Simulation summary

clean alpha-Al₂O₃ (0001), ordered monolayer of the alcohol C18H38O (R-OH → RO* + H*, R = octadecyl, H* on a surface anion), 5.11 × 10¹⁴ molecules/cm², 1 per cell by BEEF-vdW on rev-vdW-DF2 geometries (remark: not checked against measurements) -> reaction energy per molecule relative to the uncoated surface and gas-phase molecules (negative = favorable) -2.47 eV
dissociative electron capture by gaseous SOCl₂ to give SOCl⁻ and atomic chlorine by B2GP-PLYP-D3(BJ)//ωB97X-D3(BJ) (remark: not checked against measurements; a ground state's spin is unsure) -> E_th (thermochemical, 0 K) 0.19 eV
first transition state in the aqueous cleavage of the Si-Si bond of SiHF-Si on an edge of a ten-atom cage cut from silicon and capped with H, as on a (100) face (a cluster model of silicon) by HF, 3 further explicit waters, etchant at 1 mol/L, associative path; at this point: Si-F forms and H transfer by ωB97M-V/SMD//B3LYP-D4 -> Wiberg bond index of the Si–Si bond to the leaving group 0.96, intrinsic atomic orbital partial charge on the central silicon atom 0.78 e, charge of the departing Si atom in the intrinsic atomic orbital basis 0.01 e, WBI of the forming Si–F bond 0.16
gas-phase dissociative ionization e⁻ + AsCl2(NHtBu) → AsCl2 + NHtBu⁺ (rearranged) + 2 e⁻ by B2GP-PLYP-D3(BJ)//ωB97X-D3(BJ) (remark: not checked against measurements) -> E_th (thermochemical, 0 K) 7.77 eV
substitutional Na on the Ta site in amorphous Ta₅₀N₃₂O₁₈, average over sites by RPBE on r²SCAN geometries (remark: not checked against measurements; a learned potential made the glass; other atoms move most in some hops; some hops don't start from their lowest state; sites were chosen for an easy hop of the host's atom) -> migration energy for exchange with a neighbouring Ta vacancy 0.16 eV, difference in vacancy-mediated diffusion activation energy from Ta self-diffusion, taken as barrier difference less vacancy binding energy -1.79 eV
tetragonal (P42/nmc) HfO2 with uncompensated vacancies on 1.56% of the O sites, clamped to the polar phase's (111) plane at 0% biaxial strain, in its own lowest orientation, Hf32O63 cell by r²SCAN+rVV10 (remark: not checked against measurements) -> mean optical dielectric constant 4.91
bare C54-TiSi2(001), reaction [CH3O]* + Ru(tmm)(CO)3 → [CH3O]Ru(tmm)(CO)2* + CO (Ru(tmm)(CO)3 = tricarbonyl(trimethylenemethane)ruthenium) at a full inhibitor layer of trimethoxy(propyl)silane (bound by Si(nPr)(OMe)3 → SiC5H13O2* + CH3O*; 1.3 per nm²), 1.57 nm² cell by optB88-vdW//r²SCAN+rVV10 (remark: not checked against measurements; other bonds change too; the by-product is still bonded; the slab has a lower form) -> energy of reaction for forming the intermediate from isolated reactants (by-product not yet released) 0.14 eV
the reaction Al(CH3CH(CH2)CH3)(CH3CH(CH3)O)* → Al(CH3CH(CH3)O)* + CH3CH(CH2)CH3* on Al-terminated Al3Ti(110) by rev-vdW-DF2 (remark: this method missed its lab check) -> E_a from the adsorbed reactant 1.00 eV
pair of neutral N and Ca atoms in vacuum, classical trajectories on the repulsive branch of the lowest potential curve found, N impinging on stationary Ca, laboratory impact energy by scalar-relativistic r²SCAN (remark: not checked against measurements; the basis may hold a barely bound electron too tightly) -> nuclear stopping cross-section S_n(E) at E = 405 eV 182 eV Å², nuclear stopping cross-section S_n(E) at E = 1349 eV 265 eV Å², nuclear stopping cross-section S_n(E) at E = 4048 eV 313 eV Å²
Al3Ni in Pnma, antisite disorder, long-range order parameter 0.00, where 1 is ordered and 0 random by PBEsol (remark: the lattice partly rebuilt itself on relaxing; a cell changed shape, which a film might not allow) -> density 3.93 g/cm3, volume dilatation referred to a perfect lattice of as many sites (uncertain by no less than 0.5 percentage points) 2.4 %
unimolecular decomposition of InCl₂(OH₂)(g) to InCl(OH₂)(g) and Cl(g) by B2GP-PLYP-D3(BJ)//ωB97X-D3(BJ) (remark: not checked against measurements) -> BDE at 0 K 1.98 eV
clean (100) surface of TiN, reaction [C5H7O2]* + MoF6 → F* + [C5H7O2]MoF5* at a full inhibitor layer of acetylacetone (enol) (bound by Hacac → C5H7O2* + ½ H2; 3.4 per nm²), in-plane cell area 1.78 nm² by optB88-vdW//r²SCAN+rVV10 (remark: not checked against measurements; from a constrained structure, not a true saddle; its electronic state is in doubt; the adsorbed precursor is ionized, so this holds only at about one per cell) -> E_a from the adsorbed state 3.12 eV
layered h-GaN (constrained flat) with 18.8 cat.% Be and charge-compensating nitrogen vacancies (6.25% of N sites), zero pressure, one Ga₃₉Be₉N₄₅ SQS by r²SCAN+rVV10 (remark: the same calculation in HSE06 missed its lab check) -> computed band gap E_g (counting any defect levels) 1.35 eV
MoCl₄ + SiH₄ → Mo(SiH₃)Cl₃ + HCl (silylation, gas phase) by ωB97X-D3(BJ) -> r(Mo–Cl) of the reacting bond in the first reactant 2.22 angstrom, MBO(Mo–Cl) for the reacting bond in the first reactant 1.12, atomic charge of Mo in the first reactant from Hirshfeld population analysis 0.61 e, length of the hydrogen–silicon bond that reacts in the second reactant 1.48 angstrom, MBO(H–Si) for the reacting bond in the second reactant 0.96
underdense amorphous InGaZnO₄ of density 5.53 g/cm³, O atom (bonded to 1 In, 1 Ga and 1 Zn; 3.05 Å from the defect) at interstitial H (charge -1; as H on metal; nearest metals In at 1.9 Å, In at 2.3 Å, Ga at 3.2 Å, In at 3.2 Å and In at 3.3 Å) by r²SCAN (remark: such values missed their lab check; a learned potential made the glass; usually not the lowest form at this charge) -> NQCC C_Q for ¹⁷O 5.18 MHz, asymmetry η_Q of the quadrupole coupling tensor 0.41
chlorine substituting for oxygen in amorphous indium zinc oxide with In:Zn = 1:2, parent site O, CN = 3: Zn 1.88 Å, In 2.03 Å, In 2.05 Å, Fermi level: CBM, references: ½Cl₂, ½O₂ by HISS (remark: a learned potential made the glass; not checked against measurements; one site in one model; includes a lasting rearrangement of the glass) -> energy required to form the defect in charge state +1 1.87 eV